DFT-r2SCAN run on EuBiO2(NO3) in Cm finished: plasma frequency = 0.25 eV, rms Fermi velocity = 0.27 ×10⁵ m/s, resistivity times mean free path = 270 ×10⁻¹⁶ Ω m², lowest plasma frequency = 0.22 eV, highest plasma frequency = 0.30 eV, resistivity times mean free path along best axis = 226 ×10⁻¹⁶ Ω m²